Calculated properties

We ran DFT-PBEsol on a neutral Si-site vacancy in beta-NaFeO2-type MgSiN2 (32-atom supercell) (remark: doubtful: the moment doesn't fit the electron count, so bands are partly filled on this k-mesh) and found that its cell spin magnetic moment is 3 Bohr magnetons and its maximum local spin moment is 0.522 Bohr magnetons. When N at the O position in La2O3 (P6/mmm, #191) (substituted fraction x = 1/18) is calculated with DFT-PBE, the cell spin magnetic moment is 1 Bohr magnetons and the maximum local spin moment is 0.700 Bohr magnetons. We ran DFT-PBEsol on Ga at the Si position (next to 3 N and 1 O) in BaSi6N8O (Cm, #8) (substituted fraction x = 1/12) (remark: doubtful: it relaxed to a cell whose proportions differ from the given one's by over 8%) and found that its cell spin magnetic moment is 0.290 Bohr magnetons and its maximum local spin moment is 0.026 Bohr magnetons. We ran DFT-PBEsol on S at the Br position in RbSn2AsBr2 (P-6m2, #187) (substituted fraction x = 1/8) (remark: doubtful: the moment doesn't fit the electron count, so bands are partly filled on this k-mesh) and found that its cell spin magnetic moment is 0.651 Bohr magnetons and its maximum local spin moment is 0.038 Bohr magnetons. We ran DFT-PBEsol on Fe at the Mo position (next to 3 S, 2 Se and 1 Te) in a sheet of Mo2S2SeTe (Fe doping level: 12.5%) and found that its cell spin magnetic moment is 2 Bohr magnetons and its maximum local spin moment is 1.183 Bohr magnetons. When a neutral As-site vacancy in In2AlP2As (P3m1, #156) (24-atom supercell) is calculated with DFT-HSE06 (remark: doubtful), the cell spin magnetic moment is 0.500 Bohr magnetons and the maximum local spin moment is 0.061 Bohr magnetons. When S substituting for As (site 4 of 4) in Ga3Al2PAs4 (R3m) (25% S) is calculated with r2SCAN+D4 (remark: doubtful), the cell spin magnetic moment is 0.079 Bohr magnetons and the maximum local spin moment is 0.029 Bohr magnetons. When Cl substituting for O in calcite CaCO3 (R-3c) (1 in 24) is calculated with DFT-r2SCAN, the cell spin magnetic moment is 1 Bohr magnetons and the maximum local spin moment is 0.214 Bohr magnetons. When Ta substituting for Zr (site 2 of 2) in HfZr3O8 (P-4m2) (16.7% Ta) is calculated with DFT-PBE, the cell spin magnetic moment is 0.919 Bohr magnetons. We ran DFT (LDA) on Si at the Al position in AlVC2 (P63mc, #186) (substituted fraction x = 1/8) (remark: doubtful) and found that its cell spin magnetic moment is 0.255 Bohr magnetons and its maximum local spin moment is 0.079 Bohr magnetons. We ran vdW-DF-C09 on vanadium at the Mo position (next to 3 S and 3 Se) in W2Mo2S7Se (P3m1, #156) (V doping level: 25%) (remark: doubtful: the moment doesn't fit the electron count, so bands are partly filled on this k-mesh) and found that its cell spin magnetic moment is 0.750 Bohr magnetons and its maximum local spin moment is 0.714 Bohr magnetons. We ran PBE+D4 on P at the S position in Sr4SSe3 (R-3m, #166) (substituted fraction x = 1/4) and found that its cell spin magnetic moment is 1 Bohr magnetons and its maximum local spin moment is 0.771 Bohr magnetons.